Computed values

[AM05] FeTeS (space group Pmn21): calculated band gap = 0.20 eV